Calculated properties

DFT-LDA run on tantalum disulfide, 2D sheet, bilayer, 0° twist, S atop S finished: vacuum work function = 6.26 eV
PET-OMat-S+D3(BJ) (machine-learned potential) run on CsLuTe2 (R-3m) finished: volume = 37.1 Å³ per atom
r2SCAN meta-GGA run on CaMnAsH (P4/nmm) finished: density of states N(E) averaged over approximately E_F ± 0.4 eV = 0.410 states/eV per atom, spin polarisation of the electronic states near the Fermi level = -6.25 %, maximum local spin moment = 2.406 μB
HSE06 hybrid DFT run on NdYGa4Sb2 (P4/mmm), 1 + 1 superlattice finished: calculated VBM–CBM gap = 0.00 eV